DFT results

HSE06 gives LaGaOSe2 (Pca21) a lattice constant a of 5.976 Å, a lattice constant b of 12.38 Å, a lattice constant c of 5.955 Å, a density of 5.768 g/cm³ and a mean distance to the nearest neighbour of 2.374 Å.
PET-OMat-S (machine-learned potential) predicts that Ti2AlC (R-3m, #166) (-1% biaxial strain in the (11-20) plane) has an energy relative to the unstrained cell of 2.704 meV/atom and a mean in-plane stress, positive in tension of -3.127 GPa.
rVV10 gives TiCu3Al4 (P4/mmm) (on the lattice of TiCu3Zn4) a density of states within about 0.2 eV of the Fermi level of 0.568 states/eV per atom.
vdW-DF2 predicts that Co2AlSi (Fm-3m, #225) (+1.6% biaxial strain in the (110) plane) has a lowest optical phonon at the zone centre (negative if imaginary) of 188.7 cm⁻¹.
SevenNet-0 (machine-learned potential) predicts that HfGa2Al3 (P-4m2) (remark: doubtful: the cell is unstable against strain in DFT) has an elastic constant C11 of 103.5 GPa, an elastic constant C12 of 75.58 GPa, an elastic constant C13 of 52.85 GPa, an elastic constant C33 of 128.0 GPa and an elastic constant C44 of -5.69 GPa.
r2SCAN gives SrCu2O2 (I41/amd, #141) (-1.6% uniaxial strain along [110]) an energy relative to the unstrained cell of 0.710 meV/atom and a uniaxial stress, positive in tension of -0.978 GPa.
vdW-DF3-opt2 predicts that ordered In2CS0.5Se0.5 (I-4, #82) has a computed smallest direct gap of 0.327 eV.
PBEsol predicts that MnRh2Al3 (P4/mmm, #123) (+3% biaxial strain in the (110) plane, other dimensions held) has a magnetic moment of 0.32 μB/atom.
HSE06 predicts that MoRh2Zn (Pmmm) has a computed band gap of 0.00 eV.
TM gives Ca4Ga6O13 (I-43m) a volume of 16.0 Å³/atom.
vdW-DF-cx predicts that ordered Cd0.25Hg0.25Zn0.5Se (P-42m, #111) has a computed band gap of 0.41 eV.
r2SCAN predicts that Cu3Ni3Sn2 (Fmmm) (+3% biaxial strain in the (100) plane) (remark: without LO-TO splitting) has a highest zone-center phonon of 246 cm-1.